PET-OMat-S (machine-learned potential) gives YLuAu6 [Pmm2] (-0.75% uniaxial strain along [001]) an E_strained − E_unstrained of 0.369 meV/atom and a longitudinal stress in uniaxial tension (+) or compression (−) of -0.736 GPa.

SevenNet-0 (machine-learned potential) gives scheelite-type barium tungstate [I41/a, no. 88] (+2% biaxial strain in the (100) plane, other dimensions held) an E_strained − E_unstrained of 4.918 meV/atom and a direction-averaged in-plane stress σip (positive for tension) of 2.153 GPa.

optB88-vdW gives 3R graphite (carbon) (+0.75% uniaxial strain along [11-20]) an E_strained − E_unstrained of 1.502 meV/atom and a longitudinal stress in uniaxial tension (+) or compression (−) of 7.295 GPa.

SevenNet-0 (machine-learned potential) predicts that CuAgHgSnTe4 [I-4, no. 82] (+2.25% biaxial strain in the (001) plane) has an E_strained − E_unstrained of 4.796 meV/atom and a direction-averaged in-plane stress σip (positive for tension) of 1.036 GPa.